We ran CCSD(T)//ωB97X-D3(BJ) on the removal of one oxygen atom from an isolated CF3O molecule to leave CF3 (parent molecule: trifluoromethoxy radical) (remark: not checked against measurements) and found that its bond dissociation energy at 0 K is 4.15 eV.
When bilayer HfSe2 in the antiparallel AbC CbA configuration (at -2% biaxial strain, sites lettered from the bottom, anions in capitals) is calculated with DFT (LDA) (remark: not checked against measurements; rough, as the gap is nearly or fully closed), the energy relative to AbC AcB stacking is 57.60 meV per unit cell and the interlayer spacing between the facing atomic planes is 3.474 Å.
We ran PBEsol ΔSCF on r²SCAN+rVV10 geometries on an F atom (bonded to Si of the surface) of reacted NF3 (split into F2N (on Si) and F (on Si)) on H-capped Si(111) with H bonded 1:1 to the top-layer Si atoms (coverage 0.87 per nm²) (remark: not checked against measurements; other products may be lower) and found that its core-level F 1s binding-energy shift (relative to F bonded to N in gaseous NF3) is -4.44 eV.
We ran rev-vdW-DF2 on an ordered monolayer of the phosphonic acid C18H39O3P (R-PO(OH)2 → RPO3* + H2, R = octadecyl) on pristine (111) facet of Cu (4.55 molecules per nm², 1 per cell) and found that its number of gauche bonds in the tails is 0 per cell, its mean number of bonds to the surface is 6 per molecule and its mean bond length from the molecule's O to the surface's Cu is 2.10 Å.
When dissociative electron capture by gaseous RuBr2(CO)2 to give RuBr(CO)2 + Br⁻ is calculated with B2GP-PLYP-D3(BJ)//ωB97X-D3(BJ) (remark: not checked against measurements), the thermochemical threshold energy at 0 K is -0.73 eV.
When wurtzite Zn0.67Mg0.33O doped with Sn (2.08% of cation sites), charge-compensated by cation vacancies (2.08% of cation sites) (stress-free, one quasi-random Zn30Mg16SnO48 cell, uniform polarization reversal through the layered hexagonal structure) is calculated with r²SCAN+rVV10, the mean travel of the anions relative to the cations is 1.066 Å and the effective charge of an anion over its travel is -2.00 e.
When the gas-phase reaction Si(OiPr)4 + H2O → Si(OH)(OiPr)3 + iPrOH is calculated with transition-state theory on ωB97M-V//PBE0-D3(BJ) (remark: not checked against measurements; the barrier from the reactants' complex may be much higher), the log10 of the rate per molecule in s⁻¹ under 100 Pa of the co-reactant (200 °C) is -8.5, the log10 of the rate per molecule in s⁻¹ under 100 Pa of the co-reactant (300 °C) is -6.7 and the log10 of the rate per molecule in s⁻¹ under 100 Pa of the co-reactant (400 °C) is -5.5.
When an O atom (bonded to 1 In, 1 Ga and 2 Zn; to 1 Ga and 2 Zn without the defect; 3.71 Å from the defect) at an O vacancy (charge +2; the missing O was bonded to 1 In, 1 Ga and 2 Zn; nearest metals Zn at 1.8 Å, In at 2.1 Å, Zn at 2.5 Å, Ga at 2.7 Å and Zn at 3.1 Å) in amorphous indium gallium zinc oxide with an atomic ratio of In:Ga:Zn = 2:1:3 is calculated with DFT-r2SCAN (remark: such values missed their lab check; a learned potential made the glass; includes a lasting rearrangement of the glass), the quadrupole coupling C_Q of ¹⁷O is -2.02 MHz and the field-gradient asymmetry η is 0.63.
We ran ωB97M-V/C-PCM//B3LYP-D4 on the aqueous cleavage of the Si-N bond of Si(OH)2-NH in the ring Si(OH)2NH(SiH2NH)2 (a cluster model of silicon nitride) by water (helped by H3PO4) (3 further explicit waters, etchant at 1 mol/L, associative path) (remark: this method missed its lab check; the change with temperature is unreliable; ωB97M-V's Si-N barriers are far below those from measured etch rates) and found that its log10 of the Eyring rate per bond in s⁻¹ (80 °C, 1 mol/L of etchant) is 3.9 and its log10 of the Eyring rate per bond in s⁻¹ (160 °C, 1 mol/L of etchant) is 3.8.
When graphene-adsorbed GeH4 (free-standing sheet, no substrate) (coverage 0.77 per nm², intact) is calculated with RPBE-D3//r²SCAN+rVV10 (remark: not checked against measurements), the adsorption energy (negative if bound) is -0.20 eV.
We ran B2GP-PLYP-D3(BJ)//ωB97X-D3(BJ) on B(SiH3)(g) dissociating to B(g) and SiH3(g) (remark: not checked against measurements; a structure keeps a stray imaginary mode) and found that its bond dissociation energy at 0 K is 2.42 eV.
We ran r²SCAN with semicore states on an O atom (bonded to 1 In, 1 Ga and 1 Zn at 1.80 to 2.14 Å) in amorphous indium gallium zinc oxide with an atomic ratio of In:Ga:Zn = 2:3:1 (defect-free, quenched sample 2) (remark: such values missed their lab check; a learned potential made the glass) and found that its quadrupole coupling C_Q of ¹⁷O is 4.82 MHz.
We ran DD-PBE0 on HSE06 geometries on B on Si's site in Si2N2O (space group Cmc21) (charge 0, spin 1/2, about C1 symmetry, nucleus: B with 1 O at 1.45 Å and 3 N at 1.56 to 1.70 Å, part of the defect, 1.7 Å from the atom with the most spin) and found that its isotropic ¹¹B hyperfine coupling a is -11.9 MHz, its axial ¹¹B hyperfine coupling b (A∥ = a + 2b) is 1.80 MHz, its quadrupole coupling eQVzz/h of ¹¹B is 1.38 MHz and its net spin on the atom (in its Voronoi cell) is -0.013 electrons.
When a surface O atom (bonded to 3 Hf, and to Mo of the adsorbate; 1.2 Å below the adsorbate-free surface's top heavy atom) beside the adsorbed product of the step MoO2Cl2 → MoO2Cl* + Cl* on clean monoclinic HfO2(-111) surface (coverage 0.76 per nm²) is calculated with r²SCAN ΔSCF on r²SCAN+rVV10 geometries (remark: its lab check passed, but had no case like this; the product may have lower forms), the core-level O 1s binding energy (from the vacuum level of the adsorbate-free surface, calibrated to one measured line) is 535.61 eV, the core-level O 1s binding-energy shift (relative to the substrate's own line) is 0.13 eV, the initial-state part of the O 1s shift (relative to the substrate's own line) is 0.12 eV and the final-state (screening) part of the O 1s shift (relative to the substrate's own line) is 0.01 eV.
We ran ωB97M-V/SMD//B3LYP-D4 with 12 explicit outer waters on the aqueous equilibrium [Ge(OH)5]⁻ + H2O ⇌ [Ge(OH)6]²⁻ + H⁺ (remark: this method missed its lab check; the method's mean absolute error on like measurements is 1.6 log units) and found that its pKa at 25 °C is 10.9 and its standard Gibbs energy of reaction at 25 °C is 62.4 kJ/mol.
When Co on In's site in bixbyite In2O3 (space group Ia-3) (charge 0, spin 2, on the In site with 6 O at a mean 2.18 Å, about S6 symmetry, nucleus: O with 4 In at 2.14 to 2.21 Å, 4.52 Å from the atom with the most spin, mean of 6 alike) is calculated with PBEsol on HSE06 geometries, the isotropic ¹⁷O hyperfine coupling a is -0.54 MHz, the axial ¹⁷O hyperfine coupling b (A∥ = a + 2b) is -0.39 MHz, the quadrupole coupling eQVzz/h of ¹⁷O is 1.26 MHz and the net spin on the atom (in its Voronoi cell) is 0.009 electrons.
We ran r²SCAN ΔSCF on HSE06 geometries on a Si atom (bonded to 4 Si at 2.29 to 2.45 Å; 3.3 Å from the defect's centre; 2.6 Å into the Si from the interface) at an N dangling bond (backed by two Si) (charge -1; 0.3 Å into the amorphous Si3N4 from the interface) in a stack of Si3N4/Si(001) (remark: atoms' shifts narrowly missed their lab check; one small model of the interface; the frozen core made Si's shifts 12% too large in test molecules) and found that its core-level Si 2p binding-energy shift (relative to the mean line inside the Si without the defect) is -0.59 eV.
We ran r²SCAN+rVV10 on 2H-WS2 (P63/mmc) doped on the S site to Br/(Br + S) = 6.25% (2.3×10²¹ cm⁻³) (bulk layered crystal, periodic array of neutral dopants, at the undoped r2SCAN+rVV10 lattice) (remark: not checked against measurements; rough, as the carriers share unlike valleys) and found that its mean linear lattice strain if the cell were freed is 0.373 %, its lattice strain along c if the cell were freed is 0.891 %, its lattice strain perpendicular to c if the cell were freed is 0.114 %, its linear lattice strain per dopant density is 1.62 Å³ and its computed change in the band gap from the dopants' lattice strain alone is 0.045 eV.
We ran DFT-r2SCAN on a Zn atom (bonded to 4 O; 3.83 Å from the defect) at interstitial H (charge -1; as H on metal; nearest metals Ga at 1.7 Å, Ga at 2.0 Å, Zn at 2.9 Å, Ga at 2.9 Å and Ga at 3.4 Å) in low-density amorphous InGaZnO4 (5.53 g/cm³) (remark: such values missed their lab check; a learned potential made the glass; usually not the lowest form at this charge; includes a lasting rearrangement of the glass) and found that its quadrupole coupling C_Q of ⁶⁷Zn is -19.4 MHz and its field-gradient asymmetry η is 0.20.
We ran B3LYP-D4/C-PCM on the solute As(OH)2-OAs(OH)2 in liquid H2O (before any attack on the bond shown by the dash) and found that its As-O distance (bond to the leaving group) is 1.821 Å.
When C at the coincidence interface of Mo(110) with bcc Ta(110) (one solute atom per 0.63 nm², matched at 9:8 surface cells, rotated by 19.5°, Ta strained by 1.1% and 1.1%) is calculated with DFT-r2SCAN (remark: not checked against measurements; an idealized interface, with no sites tried inside the Ta; an atom of the conductor has entered the other material), the free-surface segregation energy from an interstitial site in bulk Mo (negative if bound) (solute on the Mo fracture surface) is -1.77 eV.
When a Hf vacancy defect in HfSiO4 (space group I4_1/amd, No. 141) (charge 0, atom: O with 1 O at 1.49 Å, 1 Si at 1.71 Å and 1 Hf at 2.35 Å, 2.3 Å from the defect) is calculated with r²SCAN ΔSCF (remark: such values missed their lab check), the initial-state part of the O 1s shift (relative to the perfect crystal) is 2.47 eV.
We ran CCSD(T)//PBE0-D3(BJ) on the gas-phase reaction In(OiPr) → In + OiPr (remark: not checked against measurements; spin-orbit coupling is treated only roughly) and found that its bond dissociation enthalpy at 298 K is 344.6 kJ/mol.
We ran r²SCAN+rVV10 on a free-standing (011) slab of monoclinic (P21/c) Hf0.5Zr0.5O2 with 16 cation layers (Hf and Zr in alternate planes, bare) (remark: not checked against measurements) and found that its effective coordination number in cation layer 13 (counted from the face with the higher vacuum level) is 6.8, its effective coordination number in cation layer 14 (counted from the face with the higher vacuum level) is 6.8, its effective coordination number in cation layer 15 (counted from the face with the higher vacuum level) is 6.5 and its effective coordination number in cation layer 16 (counted from the face with the higher vacuum level) is 5.2.
We ran HSE06-D3(BJ)//r²SCAN+rVV10 with a CCSD(T) cluster correction on the reaction H(g) + H* → H2(g) (abstraction by a radical) at a surface Ge atom on Ge(111):H (1.25 nm² cell) (remark: not checked against measurements) and found that its reaction energy (from the separated reactants to the separated products) is -1.44 eV, its reaction energy (from the separated reactants to the adsorbed products, before desorption) is -1.47 eV and its desorption energy of the gaseous product is 0.03 eV.
We ran ωB97M-V without VV10//ωB97X-D3(BJ) on gaseous Ag(CO) (name: carbonylsilver) (remark: not checked against measurements) and found that its mean static electronic polarizability is 11.9 Å³.
We ran PBE0-D3(BJ)//ωB97X-D3(BJ) on dissociative ionization of gaseous GeH(OH)3 into Ge(OH)3 + H⁺ + 2 e⁻ by electron impact (remark: not checked against measurements) and found that its thermochemical threshold energy at 0 K is 16.99 eV.
When the gas-phase reaction Pt(CH3)2(cod) → Pt(CH3)(cod) + CH3 (cod: 1,5-cyclooctadiene) is calculated with a collision-limit estimate on PBE0-D3(BJ) with Lindemann falloff (remark: not checked against measurements), the log10 of an upper bound on the rate constant in s⁻¹ (300 °C, in 100 Pa of N2) is -7.3.
We ran r²SCAN ΔSCF on HSE06 geometries on an O atom (bonded to 1 H at 0.97 Å, 1 Zn at 2.14 Å and 2 In at 2.24 to 2.34 Å; bonded to the added H; 2.3 Å into the amorphous InGaZnO4 from the interface) at a Ga vacancy with added H (charge +1; spin moment 1 μB; 2.8 Å into the amorphous InGaZnO4 from the interface) in a stack of amorphous SiO2 on amorphous InGaZnO4 (remark: atoms' shifts narrowly missed their lab check; one small model of the interface; the mean of any spin-split line; includes a wider rearrangement of the stack) and found that its core-level O 1s binding-energy shift (relative to the same atom without the defect) is 1.32 eV.
When the complex formed by an As-on-Si substitution and the H interstitial in 4H-SiC (space group P6_3mc, No. 186) (4H polytype, charge 0, on the Si site with 4 C at 1.88 to 1.89 Å, atom: C with 4 Si at 1.86 to 1.89 Å, 2.2 Å from the defect) is calculated with DFT-r2SCAN, the Bader charge of C (ground state) is -2.72 e and the change in the Bader charge of C (from the perfect crystal) is 0.01 e.
We ran DD-r²SCAN on the H interstitial in bixbyite Sc2O3 (in its lowest form at each charge) (remark: not checked against measurements) and found that its transition level above valence band (+1/-1) is 4.30 eV, its pressure coefficient of the transition level's height above the valence band (+1/-1) is 4 meV/GPa and its pressure coefficient of the transition level's depth below the conduction band (+1/-1) is 4 meV/GPa.
When the gas-phase reaction GeH2I2 → GeHI2 + H is calculated with a collision-limit estimate on CCSD(T)//PBE0-D3(BJ) (remark: not checked against measurements), the log10 of an upper bound on the high-pressure rate constant in s⁻¹ (200 °C) is -18.7, the log10 of an upper bound on the high-pressure rate constant in s⁻¹ (300 °C) is -12.4 and the log10 of an upper bound on the high-pressure rate constant in s⁻¹ (400 °C) is -8.0.